Computed values

compound & space group & theory & distance to the next valence band [eV] \\
\hline
CsBi(CO3)2 & C2/c & r²SCAN & 0.00 \\